Calculated properties

r2SCAN run on YCo2RuGa4 (space group R-3m) finished: nearest-neighbour bond length d(Co–Ga) = 2.45 Å, nearest-neighbour bond length d(Ru–Ga) = 2.52 Å, nearest-neighbour bond length d(Y–Ga) = 2.97 Å
r2SCAN+U run on TlMnMoO6 (space group P312) finished: nearest-neighbour bond length d(Mn–O) = 1.90 Å, nearest-neighbour bond length d(Mo–O) = 1.92 Å, nearest-neighbour bond length d(Tl–O) = 2.40 Å
r2SCAN run on Zr2In9 (space group P-3m1) finished: nearest-neighbour spacing d(In–In) = 3.08 Å, nearest-neighbour bond length d(Zr–In) = 3.10 Å
r2SCAN+U run on Sr2V2OF10 (space group Cmce) finished: nearest-neighbour bond length d(V–O) = 1.55 Å, nearest-neighbour bond length d(V–F) = 1.84 Å, nearest-neighbour bond length d(Sr–F) = 2.46 Å
r2SCAN+rVV10 run on C16H24N6O22 (space group P-1) finished: nearest-neighbour bond length d(H–O) = 0.97 Å, nearest-neighbour bond length d(H–N) = 1.03 Å, nearest-neighbour bond length d(C–O) = 1.22 Å, nearest-neighbour bond length d(C–N) = 1.33 Å
r2SCAN run on Mg2IrSi (space group P6_3/mmc) finished: nearest-neighbour bond length d(Ir–Si) = 2.41 Å, nearest-neighbour bond length d(Mg–Ir) = 2.82 Å
r2SCAN+rVV10 run on C14H26CdN2O12 (space group P-1) finished: nearest-neighbour bond length d(H–O) = 0.98 Å, nearest-neighbour bond length d(H–C) = 1.08 Å, nearest-neighbour bond length d(C–O) = 1.26 Å, nearest-neighbour spacing d(C–C) = 1.33 Å, nearest-neighbour bond length d(N–C) = 1.34 Å, nearest-neighbour bond length d(Cd–O) = 2.28 Å
r2SCAN run on Sc5In3 (space group P6_3/mcm) finished: nearest-neighbour bond length d(Sc–In) = 2.97 Å
r2SCAN+U run on Ni3(SeO3)3·H2O (space group P-1) finished: nearest-neighbour bond length d(H–O) = 0.97 Å, nearest-neighbour bond length d(Se–O) = 1.67 Å, nearest-neighbour bond length d(Ni–O) = 1.99 Å
r2SCAN+rVV10 run on C22H34N2Ni2O20 (space group P-1) finished: nearest-neighbour bond length d(H–O) = 0.98 Å, nearest-neighbour bond length d(N–H) = 1.04 Å, nearest-neighbour bond length d(H–C) = 1.08 Å, nearest-neighbour bond length d(C–O) = 1.26 Å, nearest-neighbour spacing d(C–C) = 1.39 Å, nearest-neighbour bond length d(Ni–O) = 2.02 Å
r2SCAN run on MgPd3Ga2 (space group P4/mmm) finished: nearest-neighbour bond length d(Pd–Ga) = 2.60 Å, nearest-neighbour bond length d(Mg–Pd) = 2.80 Å
r2SCAN run on CePr2SmN4 (space group P2/m) finished: nearest-neighbour bond length d(Ce–N) = 2.47 Å, nearest-neighbour bond length d(Sm–N) = 2.53 Å, nearest-neighbour bond length d(Pr–N) = 2.59 Å